Computed values

[DFT-HSE06] tetragonal GeO2, Cr replacing Ge (CrGe), charge -1, spin 3/2, about D2h symmetry, nucleus: Cr with 6 O at 1.94 to 1.97 Å, part of the defect and with the most spin (remark: transition-metal guests' couplings missed their lab check; the orbital term is left out, and may be large): principal ⁵³Cr hyperfine value (smallest in size) = 28.6 MHz, principal ⁵³Cr hyperfine value (middle in size) = 29.8 MHz, principal ⁵³Cr hyperfine value (largest in size) = 32.2 MHz, core-polarization part of the isotropic ⁵³Cr hyperfine coupling = 54.7 MHz